DFT results

ordered Ga0.75Al0.25N (Pmm2, no. 25), O_N (next to 1 Al and 3 Ga), 1 in 16 by r2SCAN+D3(BJ)-ATM => substitutional energy -0.38 eV
yttrium scandium oxide Y3ScO6 (R-3, no. 148), As_Sc (site 1 of 2), 1 in 4 by r2SCAN meta-GGA => substitutional energy 8.10 eV
breyite (CaSiO3) (P-1, no. 2), Pd_Si (site 2 of 3), 1 in 6 by AM05 (remark: doubtful: it includes the strain energy of another functional's geometry) => substitutional energy 9.76 eV
Nb-Co-Al compound NbCo2Al3 (P4/mmm, no. 123), Cd_Al (8-fold site), 1 in 12 by PET-OMAD-S (machine-learned potential) => substitutional energy 2.35 eV
lanthanum niobium oxide La3NbO7 (C2221, no. 20), W_Nb, 1 in 4 by r2SCAN+D3(BJ) => substitutional energy 2.88 eV
kesterite-type Cu2ZnSnS4, Rh_Zn, 1 in 4 by r2SCAN meta-GGA (remark: doubtful) => substitutional energy 2.25 eV
Ti-Nb-Zn compound Ti2NbZn (P4/mmm, no. 123), Ta_Nb, 1 in 8 by PET-OMat-S (machine-learned potential) => substitutional energy 0.16 eV
V-Ir compound V3Ir5 (Amm2, no. 38), Pd_Ir (site 2 of 3), 1 in 20 by PET-OMAD-S (machine-learned potential) => substitutional energy 0.50 eV
BeSnPAs (Cc), B substituting for Be, 1 in 8 by r2SCAN meta-GGA => substitutional energy 1.83 eV
ZrSn3S4Se4 (Cm), In substituting for Sn (next to 2 S and 4 Se), 1 in 6 by GGA-PBEsol => substitutional energy 0.32 eV
Ge2As2Te5 (P-3m1, no. 164), Cd_Ge, 1 in 8 by SCAN (remark: doubtful: it includes the strain energy of another functional's geometry) => substitutional energy -0.42 eV
ordered Ta0.5Nb0.5As0.5P0.5 (Cc, no. 9), Pb_As (site 1 of 2), 1 in 8 by r2SCAN meta-GGA => substitutional energy 3.45 eV
Heusler FeCo2Ga, Ir_Ga, 1 in 8 by r2SCAN+rVV10 => substitutional energy 0.73 eV
ordered AlAs0.75Sb0.25 (Amm2, no. 38), P_Sb, 1 in 4 by DFT-LDA (remark: doubtful: it includes the strain energy of another functional's geometry) => substitutional energy -1.04 eV
hafnium vanadium carbide Hf2VC3 (I4/mmm, no. 139), P_C (next to 2 Hf and 4 V), 1 in 15 by HSE06 hybrid DFT => substitutional energy -1.10 eV
Ga2AlPSb2 (Cm, no. 8), Ge_Sb, 1 in 10 by GGA-PBEsol (remark: doubtful) => substitutional energy 0.44 eV
Ti2GaC MAX phase (P63/mmc), Hf substituting for Ti, 1 in 16 by GGA-PBEsol => substitutional energy 0.22 eV
ZrTi2NbN4 (P4mm), Hf substituting for Ti (site 1 of 2), 1 in 8 by GGA-PBEsol => substitutional energy 0.07 eV
titanium tantalum antimonide Ti2TaSb (P42/mmc, no. 131), Nb_Ta, 1 in 8 by HSE06 hybrid DFT => substitutional energy -0.31 eV
In5Te2Se2S (R3m), P substituting for S, 1 in 4 by r2SCAN+D4+SOC (remark: doubtful: it includes the strain energy of another functional's geometry) => substitutional energy 0.60 eV
Ti-Mo-Ru compound Ti2Mo2Ru (I4/mmm, no. 139), Zr_Ti, 1 in 10 by PET-MAD-S 1.6 (machine-learned potential) => substitutional energy 0.48 eV
Mg-Y-Cu compound Mg4YCu (Cmmm, no. 65), Cd_Mg (site 2 of 6), 1 in 32 by r2SCAN+SOC (remark: doubtful: it includes the strain energy of another functional's geometry) => substitutional energy -0.30 eV
TiVMoCo (P4mm), Cu substituting for Co, 1 in 8 by r2SCAN+rVV10 (remark: doubtful: it includes the strain energy of another functional's geometry) => substitutional energy 0.23 eV
MgTiRh4Zn2 (P4/mmm), Ga substituting for Zn (site 1 of 2), 1 in 8 by PET-MAD-S 1.6 (machine-learned potential) => substitutional energy -0.98 eV
francium potassium iron fluoride Fr2KFeF6 (Fm-3m, no. 225), Ag_K, 1 in 4 by r2SCAN meta-GGA => substitutional energy 3.97 eV
Al3B5P5As3 (P3m1), Se substituting for P (site 1 of 5), 1 in 15 by OFR2 (remark: doubtful: it includes the strain energy of another functional's geometry) => substitutional energy 1.25 eV
4H-SiC (P63mc, no. 186), Pb_Si (site 1 of 2), 1 in 36 by SOGGA (remark: doubtful: it includes the strain energy of another functional's geometry) => substitutional energy 4.86 eV
ordered Hf0.375Zr0.5Ti0.125N (R-3m, no. 166), Se_N (next to 3 Hf and 3 Zr), 1 in 16 by SevenNet-l3i5 (machine-learned potential) => substitutional energy 4.24 eV
alpha-NiMoO4 (C2/m, no. 12), Pt_Ni (site 2 of 2), 1 in 4 by OFR2 (remark: doubtful: it includes the strain energy of another functional's geometry) => substitutional energy 2.91 eV
Ca-Mg-Sc compound Ca3Mg4Sc (P4/mmm, no. 123), Eu_Ca (next to 5 Ca, 8 Mg and 1 Sc), 1 in 12 by PET-OMat-S (machine-learned potential) => substitutional energy 0.00 eV
strontium vanadium nitride Sr2VN3 (C2/c, no. 15), Sn_V, 1 in 4 by MACE-MPA-0 (machine-learned potential) => substitutional energy 4.33 eV
half-Heusler NiMnSb (F-43m), Pt substituting for Ni, 1 in 8 by PET-OMat-S (machine-learned potential) => substitutional energy -0.38 eV